Calculated properties

amorphous WO3 with 4.1 OH per nm² (a model of tungsten's native oxide), inhibitor layer of 3-hexyne (bound by hexyne + H* → C6H11*), 1.46 nm² cell
functional: optB88-vdW//r2SCAN+rVV10
remark: r2SCAN+rVV10 missed its lab check on layers' densities and losses; one patch of a glass that a learned potential made
stepwise reaction energy per added molecule for a coverage increase from 0 to 0.7 molecules/nm²: -1.94 eV
stepwise reaction energy per added molecule for a coverage increase from 0.7 to 1.4 molecules/nm²: -1.95 eV
stepwise reaction energy per added molecule for a coverage increase from 1.4 to 2 molecules/nm²: -1.80 eV
stepwise reaction energy per added molecule for a coverage increase from 2 to 2.7 molecules/nm²: -1.48 eV
stepwise reaction energy per added molecule for a coverage increase from 2.7 to 3.4 molecules/nm²: -0.81 eV

bare copper(110), inhibitor layer of butanethiol (bound by BuSH → C4H9S* + ½ H2), 1.08 nm² cell
functional: rev-vdW-DF2//r2SCAN+rVV10
remark: r2SCAN+rVV10 missed its lab check on layers' densities and losses
stepwise reaction energy per added molecule for a coverage increase from 0 to 0.9 molecules/nm²: -1.66 eV
stepwise reaction energy per added molecule for a coverage increase from 0.9 to 1.9 molecules/nm²: -1.78 eV
stepwise reaction energy per added molecule for a coverage increase from 1.9 to 2.8 molecules/nm²: -1.87 eV
stepwise reaction energy per added molecule for a coverage increase from 2.8 to 3.7 molecules/nm²: -1.55 eV
stepwise reaction energy per added molecule for a coverage increase from 3.7 to 4.6 molecules/nm²: -1.64 eV
stepwise reaction energy per added molecule for a coverage increase from 4.6 to 5.6 molecules/nm²: -0.94 eV